Computed values

## W2SeTe3 in P3m1, -0.8% biaxial strain in the (0001) plane
PBE+D3(BJ) results
strain-induced change in total energy: 1.718 meV per atom
avg. in-plane stress (+ = tension): -1.466 GPa

## rock-salt InN
vdW-DF2 results
modulus of rigidity (Hill average): 74.01 GPa
Young's modulus (Voigt–Reuss–Hill average): 180.2 GPa
elastic stiffness constant C11: 175.6 GPa
elastic stiffness constant C12: 71.51 GPa
elastic stiffness constant C44: 93.72 GPa
Hill-averaged Poisson ratio: 0.217

## TaNb5As3P3 in #8, +2.4% shear strain between [010] and [001]
GGA-PBE results
near-Fermi-level density of states (DOS, window half-width ≈ 0.4 eV): 0.284 states/eV per atom

## Li6ZnO4 in #137
rigid-ion Morse (force field) results
atomic volume: 9 Å3/atom